DFT results

We ran rev-vdW-DF2 on solid C12H28GeN2S2Te (SMILES CN(C)CC(C)(C)[S][Ge]1([Te-])[S]C(C)(C)C[N+]1(C)C) (molecular crystal, space group P21/c, 4 formula units per primitive cell) and found that its mean Ge-Te bond length is 2.516 Å, its mean Ge-S bond length is 2.276 Å, its mean Ge-N bond length is 2.245 Å, its shortest intermolecular Te-H contact is 2.91 Å, its shortest intermolecular S-C contact is 3.50 Å and its shortest intermolecular C-H contact is 2.85 Å.